{"compound": "MoLuO4Cl", "space_group": "P-1, #2", "method": "r²SCAN with spin–orbit coupling", "r2SCAN gap with SOC [eV]": 3.22}